Computed values

* ligand redistribution AlF3(g) + BH3(g) → AlHF2(g) + BH2F(g): collision-limit rate theory on PW6B95-D3(BJ)//ωB97X-D3(BJ) (remark: not checked against measurements; no saddle was found, and the real rate may be far lower) upper bound on log10 k_HPL at 100 °C (k in cm³/molecule/s) -9.8, upper bound on log10 k_HPL at 200 °C (k in cm³/molecule/s) -9.5, upper bound on log10 k_HPL at 300 °C (k in cm³/molecule/s) -9.4, upper bound on log10 k_HPL at 400 °C (k in cm³/molecule/s) -9.3
* the gas-phase ligand exchange Al(CH3)2Cl + AlH3 → AlH(CH3)Cl + AlH2(CH3): collision-limit rate theory on CCSD(T)//ωB97X-D3(BJ) (remark: not checked against measurements; no saddle was found, and the real rate may be far lower; the pair may be trapped as a complex) upper bound on log10 k_HPL at 100 °C (k in cm³/molecule/s) -9.5, upper bound on log10 k_HPL at 200 °C (k in cm³/molecule/s) -9.4, upper bound on log10 k_HPL at 300 °C (k in cm³/molecule/s) -9.3, upper bound on log10 k_HPL at 400 °C (k in cm³/molecule/s) -9.3
* the gas-phase ligand exchange Al(CH3)2Cl + AlH3 → AlH(CH3)2 + AlH2Cl: collision-limit rate theory on PBE0-D3(BJ)//ωB97X-D3(BJ) (remark: not checked against measurements; no saddle was found, and the real rate may be far lower; the pair may be trapped as a complex) upper bound on log10 k_HPL at 100 °C (k in cm³/molecule/s) -10.1, upper bound on log10 k_HPL at 200 °C (k in cm³/molecule/s) -9.8, upper bound on log10 k_HPL at 300 °C (k in cm³/molecule/s) -9.7, upper bound on log10 k_HPL at 400 °C (k in cm³/molecule/s) -9.5
* homogeneous gas reaction SiH2(CH3)2 + Br → SiH(CH3)2 + HBr (abstraction by Br): collision-limit rate theory on CCSD(T)//ωB97X-D3(BJ) (remark: this method's rates of abstraction were about tenfold off measurements; no saddle was found, and the real rate may be far lower) upper bound on log10 k_HPL at 100 °C (k in cm³/molecule/s) -11.3, upper bound on log10 k_HPL at 200 °C (k in cm³/molecule/s) -10.5, upper bound on log10 k_HPL at 300 °C (k in cm³/molecule/s) -10.0, upper bound on log10 k_HPL at 400 °C (k in cm³/molecule/s) -9.8
* ligand redistribution HfCl4(g) + BH3(g) → HfHCl3(g) + BH2Cl(g): collision-limit rate theory on CCSD(T)//ωB97X-D3(BJ) (remark: not checked against measurements; no saddle was found, and the real rate may be far lower) upper bound on log10 k_HPL at 100 °C (k in cm³/molecule/s) -22.4, upper bound on log10 k_HPL at 200 °C (k in cm³/molecule/s) -19.2, upper bound on log10 k_HPL at 300 °C (k in cm³/molecule/s) -17.2, upper bound on log10 k_HPL at 400 °C (k in cm³/molecule/s) -15.8
* ligand redistribution ScBr3(g) + BH3(g) → ScHBr2(g) + BH2Br(g): collision-limit rate theory on r²SCAN-D4//ωB97X-D3(BJ) (remark: not checked against measurements; no saddle was found, and the real rate may be far lower; the pair may be trapped as a complex) upper bound on log10 k_HPL at 100 °C (k in cm³/molecule/s) -27.1, upper bound on log10 k_HPL at 200 °C (k in cm³/molecule/s) -22.9, upper bound on log10 k_HPL at 300 °C (k in cm³/molecule/s) -20.2, upper bound on log10 k_HPL at 400 °C (k in cm³/molecule/s) -18.3
* ligand redistribution TiF4(g) + BH3(g) → TiHF3(g) + BH2F(g): collision-limit rate theory on ωB97M-V//ωB97X-D3(BJ) (remark: not checked against measurements; no saddle was found, and the real rate may be far lower) upper bound on log10 k_HPL at 100 °C (k in cm³/molecule/s) -13.7, upper bound on log10 k_HPL at 200 °C (k in cm³/molecule/s) -12.4, upper bound on log10 k_HPL at 300 °C (k in cm³/molecule/s) -11.6, upper bound on log10 k_HPL at 400 °C (k in cm³/molecule/s) -11.0
* the gas-phase reaction Al(CH3CH(CH3)O)(CH3)2 + Si(OOH)(OSiH3)3 → Al(OOSi(OSiH3)3)(CH3)2 + CH3CH(CH3)OH, second reactant: a molecular model of a hydroperoxide; surface modeled: silica: collision theory for hard spheres 5 Å across (remark: not checked against measurements; no saddle was found, and the real rate may be far lower) upper bound on log10 k_HPL at 100 °C (k in cm³/molecule/s) -9.6, upper bound on log10 k_HPL at 200 °C (k in cm³/molecule/s) -9.5, upper bound on log10 k_HPL at 300 °C (k in cm³/molecule/s) -9.5, upper bound on log10 k_HPL at 400 °C (k in cm³/molecule/s) -9.5
* gas-phase protolytic ligand exchange between Al(CH3)2Cl and HN(CH3)2 forming Al(N(CH3)2)(CH3)2 and HCl: collision-limit rate theory on CCSD(T)//ωB97X-D3(BJ) (remark: the same calculation in ωB97M-V missed its lab check on rates; no saddle was found, and the real rate may be far lower; the pair may be trapped as a complex) upper bound on log10 k_HPL at 100 °C (k in cm³/molecule/s) -21.0, upper bound on log10 k_HPL at 200 °C (k in cm³/molecule/s) -18.9, upper bound on log10 k_HPL at 300 °C (k in cm³/molecule/s) -17.4, upper bound on log10 k_HPL at 400 °C (k in cm³/molecule/s) -16.4
* gas-phase oxygen transfer Ir(MeCp) + N2O → IrO(MeCp) + N2: collision theory for hard spheres 5 Å across (remark: not checked against measurements; no saddle was found, and the real rate may be far lower; needs a change of spin, so may be far slower) log₁₀ k∞ at 100 °C (upper limit, singlet PES, k∞ in cm³ molec⁻¹ s⁻¹) -9.4, log₁₀ k∞ at 200 °C (upper limit, singlet PES, k∞ in cm³ molec⁻¹ s⁻¹) -9.4, log₁₀ k∞ at 300 °C (upper limit, singlet PES, k∞ in cm³ molec⁻¹ s⁻¹) -9.4, log₁₀ k∞ at 400 °C (upper limit, singlet PES, k∞ in cm³ molec⁻¹ s⁻¹) -9.3
* gas-phase protolytic ligand exchange between AlF3 and HN(CH3)2 forming Al(N(CH3)2)F2 and HF: collision-limit rate theory on PBE0-D3(BJ)//ωB97X-D3(BJ) (remark: the same calculation in ωB97M-V missed its lab check on rates; no saddle was found, and the real rate may be far lower; the pair may be trapped as a complex) upper bound on log10 k_HPL at 100 °C (k in cm³/molecule/s) -20.5, upper bound on log10 k_HPL at 200 °C (k in cm³/molecule/s) -18.3, upper bound on log10 k_HPL at 300 °C (k in cm³/molecule/s) -16.8, upper bound on log10 k_HPL at 400 °C (k in cm³/molecule/s) -15.8
* ligand redistribution IrH(CO)4(g) + AlCl3(g) → IrCl(CO)4(g) + AlHCl2(g): collision-limit rate theory on PW6B95-D3(BJ)//ωB97X-D3(BJ) (remark: not checked against measurements; no saddle was found, and the real rate may be far lower; one step's saddle wasn't found in DFT) upper bound on log10 k_HPL at 100 °C (k in cm³/molecule/s) -29.7, upper bound on log10 k_HPL at 200 °C (k in cm³/molecule/s) -25.3, upper bound on log10 k_HPL at 300 °C (k in cm³/molecule/s) -22.5, upper bound on log10 k_HPL at 400 °C (k in cm³/molecule/s) -20.5
* ligand redistribution MoF5(g) + Al(CH3)2Cl(g) → MoClF4(g) + Al(CH3)2F(g): collision theory for hard spheres 5 Å across (remark: not checked against measurements; no saddle was found, and the real rate may be far lower; the pair may be trapped as a complex) upper bound on log10 k_HPL at 100 °C (k in cm³/molecule/s) -9.6, upper bound on log10 k_HPL at 200 °C (k in cm³/molecule/s) -9.5, upper bound on log10 k_HPL at 300 °C (k in cm³/molecule/s) -9.5, upper bound on log10 k_HPL at 400 °C (k in cm³/molecule/s) -9.4
* ligand redistribution AlCl3(g) + Zn(C2H5)2(g) → Al(C2H5)Cl2(g) + Zn(C2H5)Cl(g): collision theory for hard spheres 5 Å across (remark: not checked against measurements; no saddle was found, and the real rate may be far lower) upper bound on log10 k_HPL at 100 °C (k in cm³/molecule/s) -9.6, upper bound on log10 k_HPL at 200 °C (k in cm³/molecule/s) -9.5, upper bound on log10 k_HPL at 300 °C (k in cm³/molecule/s) -9.5, upper bound on log10 k_HPL at 400 °C (k in cm³/molecule/s) -9.4
* the gas-phase ligand exchange ScCp3 + AlH3 → ScHCp2 + AlH2Cp: collision-limit rate theory on PBE0-D3(BJ)//ωB97X-D3(BJ) (remark: not checked against measurements; no saddle was found, and the real rate may be far lower; the pair may be trapped as a complex) upper bound on log10 k_HPL at 100 °C (k in cm³/molecule/s) -9.7, upper bound on log10 k_HPL at 200 °C (k in cm³/molecule/s) -9.4, upper bound on log10 k_HPL at 300 °C (k in cm³/molecule/s) -9.3, upper bound on log10 k_HPL at 400 °C (k in cm³/molecule/s) -9.3
* ligand redistribution ScCl3(g) + BH3(g) → ScHCl2(g) + BH2Cl(g): collision-limit rate theory on ωB97M-V//ωB97X-D3(BJ) (remark: not checked against measurements; no saddle was found, and the real rate may be far lower) upper bound on log10 k_HPL at 100 °C (k in cm³/molecule/s) -24.2, upper bound on log10 k_HPL at 200 °C (k in cm³/molecule/s) -20.7, upper bound on log10 k_HPL at 300 °C (k in cm³/molecule/s) -18.4, upper bound on log10 k_HPL at 400 °C (k in cm³/molecule/s) -16.8
* gas-phase protolysis Co(tmeda)Cl2 + HCOOH → Co(tmeda)(HCOO)Cl + HCl, tmeda: tetramethylethylenediamine: collision-limit rate theory on PBE0-D3(BJ)//ωB97X-D3(BJ) (remark: the same calculation in ωB97M-V missed its lab check on rates; no saddle was found, and the real rate may be far lower; a second search found a slower path, over a saddle) upper bound on log10 k_HPL at 100 °C (k in cm³/molecule/s) -15.4, upper bound on log10 k_HPL at 200 °C (k in cm³/molecule/s) -14.3, upper bound on log10 k_HPL at 300 °C (k in cm³/molecule/s) -13.7, upper bound on log10 k_HPL at 400 °C (k in cm³/molecule/s) -13.2
* ligand redistribution Ti(CH3)Cl3(g) + AlH3(g) → TiH(CH3)Cl2(g) + AlH2Cl(g): collision-limit rate theory on CCSD(T)//ωB97X-D3(BJ) (remark: not checked against measurements; no saddle was found, and the real rate may be far lower) upper bound on log10 k_HPL at 100 °C (k in cm³/molecule/s) -12.3, upper bound on log10 k_HPL at 200 °C (k in cm³/molecule/s) -11.3, upper bound on log10 k_HPL at 300 °C (k in cm³/molecule/s) -10.6, upper bound on log10 k_HPL at 400 °C (k in cm³/molecule/s) -10.2
* ligand redistribution MoI4(g) + BH3(g) → MoHI3(g) + BH2I(g): collision-limit rate theory on CCSD(T)//ωB97X-D3(BJ) (remark: not checked against measurements; no saddle was found, and the real rate may be far lower) upper bound on log10 k_HPL at 100 °C (k in cm³/molecule/s) -15.5, upper bound on log10 k_HPL at 200 °C (k in cm³/molecule/s) -13.7, upper bound on log10 k_HPL at 300 °C (k in cm³/molecule/s) -12.5, upper bound on log10 k_HPL at 400 °C (k in cm³/molecule/s) -11.6